DFT results

When a slab cut parallel to the (110) plane of MnPt2Al (≈12-Å-thick layer) is calculated with DFT-PBEsol (remark: not the ground state), the net magnetization is 1.05 μB/atom.
We ran HSE12s on a (11-20)-oriented surface of trigonal Fe5Co in P-3m1, No. 164 (5.9-Å-thick slab) and found that its net magnetization is 2.85 μB/atom.
We ran HISS on a (110)-oriented surface of tetragonal Fe3Pt2Pd in P4/mmm, No. 123 (7.6-Å-thick slab) and found that its net magnetization is 1.85 μB/atom.
We ran r2SCAN+rVV10 on tetragonal chromium dibromide in P42/mnm, No. 136 and found that its net magnetization is 1.33 μB/atom.
We ran DFT-r2SCAN on a (110)-oriented surface of orthorhombic Fe4PtNi in Pmmm, No. 47 (8.3-Å-thick slab) and found that its net magnetization is 2.21 μB/atom.
We ran PBEsol+SOC on the (0001) surface of MgCoO3 in R-3 (9.0 Å film) and found that its net magnetization is 0.20 μB/atom.
We ran DFT-PBEsol on a slab cut parallel to the (0001) plane of MoRu2 (~13 Å thick, outermost Ru replaced by Co) and found that its net magnetization is 0.25 μB/atom.
We ran DFT-PBEsol on tetragonal Ti8Co5Ir3 in I4/mmm, No. 139 and found that its net magnetization is 0.41 μB/atom.
We ran r2SCAN+rVV10 on tetragonal Ni4Mn3Fe in I4/mmm, No. 139 (remark: doubtful: it relaxed to a cell whose proportions differ from the given one's by over 8%) and found that its net magnetization is 2.25 μB/atom.
When orthorhombic VCrGe2O8 in Imm2, No. 44 is calculated with DFT-PBEsol, the net magnetization is 0.25 μB/atom.
When orthorhombic BaSr2FeO5 in Immm, No. 71 is calculated with DFT-r2SCAN (remark: doubtful), the net magnetization is 0.44 μB/atom.
We ran DFT-r2SCAN on an isolated sheet of trigonal MnSeF in P3m1, No. 156 (number of layers: 3) and found that its net magnetization is 1.33 μB/atom.